Calculated properties

LAK on r²SCAN geometries run on amorphous InGaZnO4 generated with a cooling rate of 270 K/ps, Ga atom (bonded to 4 O; 2.54 Å from the defect) at interstitial H (charge -1; as H on metal; nearest metals Zn at 1.7 Å, In at 1.8 Å, Ga at 2.5 Å, Zn at 3.3 Å and Zn at 3.3 Å) (remark: such values missed their lab check; a learned potential made the glass; usually not the lowest form at this charge) finished: gallium-71 quadrupolar coupling C_Q = -16.6 MHz
HSE06 on r²SCAN geometries run on a-InGaZnO (In:Ga:Zn = 2:3:1), Ga atom (bonded to 4 O; 3.35 Å from the defect) at interstitial H (charge +1; as a hydroxyl; nearest metals Ga at 2.6 Å, Zn at 2.6 Å, Ga at 2.6 Å, Ga at 2.9 Å and Ga at 3.3 Å) (remark: such values missed their lab check; a learned potential made the glass) finished: gallium-71 quadrupolar coupling C_Q = -12.8 MHz
LAK on r²SCAN geometries run on Ga2O3 (amorphous), Ga atom (bonded to 5 O; 3.88 Å from the defect) at interstitial H (charge +1; as a hydroxyl; nearest metals Ga at 2.4 Å, Ga at 2.5 Å, Ga at 2.6 Å, Ga at 2.7 Å and Ga at 3.2 Å) (remark: such values missed their lab check; a learned potential made the glass) finished: gallium-71 quadrupolar coupling C_Q = -24.1 MHz
LAK on r²SCAN geometries run on amorphous In-Ga-Zn oxide (In:Ga:Zn = 2:2:1), Ga atom (bonded to 5 O at 1.90 to 2.02 Å), defect-free, quenched sample 3 (remark: such values missed their lab check; a learned potential made the glass) finished: gallium-71 quadrupolar coupling C_Q = 9.9 MHz
DFT (r2SCAN) run on a-InGaZnO (In:Ga:Zn = 3:1:2), Ga atom (neighbours O at 1.83, 1.85 and 1.86 Å; H at 1.60 Å; nearest metal Ga at 3.10 Å; 1.6 Å from the defect) at an O vacancy holding one H (charge +1; as H on metal; the missing O was bonded to 2 In and 1 Ga; nearest metals Ga at 1.8 Å, In at 2.2 Å, In at 2.4 Å, Ga at 3.4 Å and Zn at 3.5 Å) (remark: such values missed their lab check; a learned potential made the glass) finished: gallium-71 quadrupolar coupling C_Q = 7.6 MHz, electric-field-gradient (EFG) asymmetry η = 0.57
HSE06 on r²SCAN geometries run on a-InGaZnO (In:Ga:Zn = 1:3:6), Ga atom (neighbours O at 1.89, 1.90, 1.94 and 2.08 Å; H at 1.64 Å; nearest metal Zn at 2.76 Å; 1.64 Å from the defect) at interstitial H (charge -1; as H on metal; nearest metals Ga at 1.6 Å, Zn at 1.9 Å, Ga at 2.5 Å, Zn at 3.2 Å and Zn at 3.5 Å) (remark: such values missed their lab check; a learned potential made the glass; usually not the lowest form at this charge) finished: gallium-71 quadrupolar coupling C_Q = 24.3 MHz, electric-field-gradient (EFG) asymmetry η = 0.63
HSE06 on r²SCAN geometries run on amorphous ternary oxide containing indium and gallium in a mole ratio of 2 to 1, Ga atom (bonded to 5 O; 2.38 Å from the defect) at interstitial H (charge +1; as a hydroxyl; nearest metals Ga at 2.4 Å, In at 2.7 Å, Ga at 2.8 Å, Ga at 3.0 Å and In at 3.2 Å) (remark: such values missed their lab check; a learned potential made the glass) finished: gallium-71 quadrupolar coupling C_Q = -23.1 MHz
DFT (r2SCAN) run on amorphous In-Ga-Zn oxide (In:Ga:Zn = 1:3:2), Ga atom (bonded to 4 O; 3.88 Å from the defect) at interstitial H (charge +1; as a hydroxyl; nearest metals Ga at 2.5 Å, Zn at 2.7 Å, In at 2.8 Å, Ga at 3.4 Å and Ga at 3.4 Å) (remark: such values missed their lab check; a learned potential made the glass) finished: gallium-71 quadrupolar coupling C_Q = 15.0 MHz, electric-field-gradient (EFG) asymmetry η = 0.81
LAK on r²SCAN geometries run on amorphous ternary oxide containing gallium and zinc in a mole ratio of 1 to 1, Ga atom (with a share of the trapped electrons; neighbours O at 1.88, 1.90 and 1.94 Å; nearest metal Ga at 2.36 Å; 1.5 Å from the defect) at an O vacancy (charge 0; the missing O was bonded to 3 Ga; nearest metals Ga at 1.5 Å, Ga at 1.7 Å, Ga at 2.7 Å, Zn at 3.1 Å and Zn at 3.2 Å) (remark: such values missed their lab check; a learned potential made the glass) finished: gallium-71 quadrupolar coupling C_Q = -29.5 MHz, electric-field-gradient (EFG) asymmetry η = 0.67
LAK on r²SCAN geometries run on a-InGaZnO (In:Ga:Zn = 3:1:1), Ga atom (bonded to 4 O; 3.45 Å from the defect) at interstitial H (charge +1; as a hydroxyl; nearest metals In at 2.4 Å, In at 2.5 Å, In at 2.6 Å, Ga at 3.1 Å and In at 3.1 Å) (remark: such values missed their lab check; a learned potential made the glass) finished: gallium-71 quadrupolar coupling C_Q = -13.2 MHz
LAK on r²SCAN geometries run on amorphous Ga-Zn oxide (Ga:Zn = 5:1), Ga atom (bonded to 4 O; 3.81 Å from the defect) at interstitial H (charge -1; as a hydroxyl; nearest metals Zn at 2.4 Å, Ga at 2.4 Å, Ga at 2.9 Å, Ga at 3.1 Å and Ga at 3.6 Å) (remark: such values missed their lab check; a learned potential made the glass; metals trap two of the electrons, and in HSE06 such forms are almost never as stable as charge +1; includes a lasting rearrangement of the glass) finished: gallium-71 quadrupolar coupling C_Q = 31.8 MHz
DFT (r2SCAN) run on amorphous ternary oxide containing indium and gallium in a mole ratio of 1 to 1, Ga atom (with a share of the trapped electrons; neighbours O at 1.90, 1.90, 2.00 and 2.16 Å; nearest metal In at 2.65 Å; 3.3 Å from the defect) at interstitial H (charge -1; as a hydroxyl; nearest metals Ga at 2.5 Å, Ga at 2.5 Å, Ga at 2.5 Å, In at 2.5 Å and Ga at 3.1 Å) (remark: such values missed their lab check; a learned potential made the glass; metals trap two of the electrons, and in HSE06 such forms are almost never as stable as charge +1; includes a lasting rearrangement of the glass) finished: gallium-71 quadrupolar coupling C_Q = 11.1 MHz, electric-field-gradient (EFG) asymmetry η = 0.33
HSE06 on r²SCAN geometries run on a-InGaZnO (In:Ga:Zn = 1:2:1), Ga atom (bonded to 4 O; 3.91 Å from the defect) at interstitial H (charge -1; as H on metal; nearest metals Zn at 1.6 Å, Ga at 1.8 Å, In at 3.1 Å, Ga at 3.2 Å and Ga at 3.2 Å) (remark: such values missed their lab check; a learned potential made the glass; usually not the lowest form at this charge) finished: gallium-71 quadrupolar coupling C_Q = 16.4 MHz
r²SCAN with semicore states run on a-InGaZnO (In:Ga:Zn = 4:1:1), Ga atom (bonded to 5 O at 1.86 to 2.13 Å) (the lower in coupling of 2 such), quenched structure 4, no defects (remark: such values missed their lab check; a learned potential made the glass) finished: gallium-71 quadrupolar coupling C_Q = 6.5 MHz
LAK on r²SCAN geometries run on amorphous ternary oxide containing indium and gallium in a mole ratio of 1 to 2, Ga atom (bonded to 5 O; 3.49 Å from the defect) at an O vacancy (charge 0; the missing O was bonded to 1 In and 2 Ga; nearest metals Ga at 1.6 Å, Ga at 1.7 Å, In at 2.2 Å, In at 3.3 Å and Ga at 3.5 Å) (remark: such values missed their lab check; a learned potential made the glass) finished: gallium-71 quadrupolar coupling C_Q = -10.0 MHz
DFT (r2SCAN) run on amorphous ternary oxide containing indium and gallium in a mole ratio of 1 to 5, Ga atom (bonded to 5 O; 3.51 Å from the defect) at an O vacancy holding one H (charge +1; as H on metal; the missing O was bonded to 1 In and 3 Ga; nearest metals Ga at 2.0 Å, In at 2.3 Å, Ga at 2.4 Å, Ga at 2.9 Å and In at 3.6 Å) (remark: such values missed their lab check; a learned potential made the glass) finished: gallium-71 quadrupolar coupling C_Q = 13.9 MHz, electric-field-gradient (EFG) asymmetry η = 0.42